First-principles data

Within optB88-vdW on rev-vdW-DF2 geometries, an ordered monolayer of the thiol C12H23F3S (R-SH → RS* + ½ H2, R = 12,12,12-trifluorododecyl) on bare (0001)-oriented ruthenium surface (remark: not checked against measurements; a small difference, which magnifies errors) is found to have an incremental reaction energy per added molecule (3.17 → 3.97 nm⁻², negative if exothermic) of -3.2 eV and an incremental reaction energy per added molecule (3.97 → 4.54 nm⁻², negative if exothermic) of -3.7 eV. An inhibitor layer of ethanol (bound by EtOH → C2H5O* + ½ H2) on Pt (111), bare (A = 1.67 nm² per cell) was studied in rev-vdW-DF2//r²SCAN+rVV10 (remark: r2SCAN+rVV10 missed its lab check on layers' densities and losses), where its reaction energy per additional molecule on increasing the coverage from 0 to 0.6 nm⁻² equals -0.52 eV, its reaction energy per additional molecule on increasing the coverage from 0.6 to 1.2 nm⁻² equals -0.62 eV, its reaction energy per additional molecule on increasing the coverage from 1.2 to 1.8 nm⁻² equals -0.67 eV, its reaction energy per additional molecule on increasing the coverage from 1.8 to 2.4 nm⁻² equals -0.38 eV, its reaction energy per additional molecule on increasing the coverage from 2.4 to 3 nm⁻² equals -0.48 eV and its reaction energy per additional molecule on increasing the coverage from 3 to 3.6 nm⁻² equals -0.53 eV. Within BEEF-vdW on rev-vdW-DF2 geometries, an ordered monolayer of the carboxylic acid C5H10O2 (R-COOH → RCOO* + H*, R = butyl, H* on a surface anion) on bare (001) surface of the monoclinic polymorph of HfO₂ (remark: not checked against measurements; a small difference, which magnifies errors; at one density or more, includes a rearrangement of the surface) is found to have an incremental reaction energy per added molecule (2.53 → 3.79 nm⁻², negative if exothermic) of -1.0 eV. Within rev-vdW-DF2, an ordered monolayer of the amine C12H27N (R-NH2 → RNH2*, R = dodecyl) on Al₂O₃(0001) (α phase, clean surface) (remark: not checked against measurements; a small difference, which magnifies errors) is found to have an incremental reaction energy per added molecule (2.56 → 3.41 nm⁻², negative if exothermic) of -2.3 eV and an incremental reaction energy per added molecule (3.41 → 5.11 nm⁻², negative if exothermic) of -1.7 eV. Within r²SCAN+rVV10, an inhibitor layer of butylsilane (bound by SiH3(nBu) → SiC4H11* + ½ H2) on Cu (111), bare (A = 1.48 nm² per cell) (remark: this method missed its lab check on layers' densities and losses) is found to have a reaction energy per additional molecule on increasing the coverage from 0 to 0.7 nm⁻² of -1.20 eV, a reaction energy per additional molecule on increasing the coverage from 0.7 to 1.3 nm⁻² of -1.17 eV, a reaction energy per additional molecule on increasing the coverage from 1.3 to 2 nm⁻² of -1.29 eV, a reaction energy per additional molecule on increasing the coverage from 2 to 2.7 nm⁻² of -1.09 eV, a reaction energy per additional molecule on increasing the coverage from 2.7 to 3.4 nm⁻² of -0.82 eV and a reaction energy per additional molecule on increasing the coverage from 3.4 to 4 nm⁻² of -1.25 eV. Within rev-vdW-DF2//r²SCAN+rVV10, an inhibitor layer of phenylphosphonic acid (bound by PhPO3H2 → PC6H6O3* + ½ H2) on W (110), bare (A = 1.48 nm² per cell) (remark: r2SCAN+rVV10 missed its lab check on layers' densities and losses) is found to have a reaction energy per additional molecule on increasing the coverage from 0 to 0.7 nm⁻² of -4.81 eV, a reaction energy per additional molecule on increasing the coverage from 0.7 to 1.3 nm⁻² of -4.92 eV, a reaction energy per additional molecule on increasing the coverage from 1.3 to 2 nm⁻² of -4.45 eV and a reaction energy per additional molecule on increasing the coverage from 2 to 2.7 nm⁻² of -1.41 eV. An inhibitor layer of ethanethiol (bound by EtSH → C2H5S* + ½ H2) on bare TiN(100) (1.78 nm² cell) was studied in rev-vdW-DF2//r²SCAN+rVV10 (remark: r2SCAN+rVV10 missed its lab check on layers' densities and losses), where its reaction energy per additional molecule on increasing the coverage from 3.9 to 4.5 nm⁻² equals -1.17 eV and its reaction energy per additional molecule on increasing the coverage from 4.5 to 5 nm⁻² equals -0.84 eV. An ordered monolayer of the thiol C12H26S (R-SH → RS* + ½ H2, R = dodecyl) on bare (110)-oriented molybdenum surface was studied in r²SCAN+rVV10 on rev-vdW-DF2 geometries (remark: not checked against measurements; a small difference, which magnifies errors), where its incremental reaction energy per added molecule (3.58 → 4.09 nm⁻², negative if exothermic) equals -3.6 eV and its incremental reaction energy per added molecule (4.09 → 4.77 nm⁻², negative if exothermic) equals -3.5 eV. An inhibitor layer of aniline (bound by aniline + OH* → C6H6N* + H2O) on amorphous SiO₂ surface with an OH density of 4.1 nm⁻² (A = 1.45 nm² per cell) was studied in optB88-vdW//r²SCAN+rVV10 (remark: r2SCAN+rVV10 missed its lab check on layers' densities and losses; one patch of a glass that a learned potential made; the slab has a lower form; this layer may not form), where its reaction energy per additional molecule on increasing the coverage from 0 to 0.7 nm⁻² equals -0.07 eV, its reaction energy per additional molecule on increasing the coverage from 0.7 to 1.4 nm⁻² equals 0.00 eV, its reaction energy per additional molecule on increasing the coverage from 1.4 to 2.1 nm⁻² equals -0.05 eV and its reaction energy per additional molecule on increasing the coverage from 2.1 to 2.8 nm⁻² equals 0.12 eV. An ordered monolayer of the thiol C12H26S (R-SH → RS* + H*, R = dodecyl, H* on a surface anion) on bare rutile TiO2(110) was studied in optB88-vdW on rev-vdW-DF2 geometries (remark: not checked against measurements; sensitive to the slab's thickness; a small difference, which magnifies errors; at one density or more, not every molecule is bonded to the surface; at one density or more, protons moved, so the layer isn't quite the equation's product), where its incremental reaction energy per added molecule (3.49 → 5.23 nm⁻², negative if exothermic) equals -1.6 eV. An ordered monolayer of the sulfonic acid C10H5F17O3S (R-SO3H → RSO3* + H*, R = 1H,1H,2H,2H-perfluorodecyl, H* on a surface anion) on bare (001) surface of the monoclinic polymorph of WO₃ was studied in BEEF-vdW on rev-vdW-DF2 geometries (remark: not checked against measurements; a small difference, which magnifies errors; at one density or more, protons moved, so the layer isn't quite the equation's product), where its incremental reaction energy per added molecule (1.84 → 3.69 nm⁻², negative if exothermic) equals -1.9 eV. An ordered monolayer of the carboxylic acid C11H5F17O2 (R-COOH → RCOO* + H*, R = 1H,1H,2H,2H-perfluorodecyl, H* on a surface anion) on bare Cu2O(111) was studied in optB88-vdW on rev-vdW-DF2 geometries (remark: not checked against measurements; a non-stoichiometric surface may be more stable; a small difference, which magnifies errors; at one density or more, includes a rearrangement of the surface; at one density or more, protons moved, so the layer isn't quite the equation's product), where its incremental reaction energy per added molecule (2.15 → 3.23 nm⁻², negative if exothermic) equals -3.2 eV. Within optB88-vdW on rev-vdW-DF2 geometries, an ordered monolayer of the thiol C10H5F17S (R-SH → RS* + ½ H2, R = 1H,1H,2H,2H-perfluorodecyl) on bare (111)-oriented gold surface (remark: not checked against measurements; without the metal adatoms that real thiolates bind; without the herringbone reconstruction; a small difference, which magnifies errors) is found to have an incremental reaction energy per added molecule (2.29 → 2.75 nm⁻², negative if exothermic) of -1.7 eV and an incremental reaction energy per added molecule (2.75 → 3.43 nm⁻², negative if exothermic) of -1.6 eV.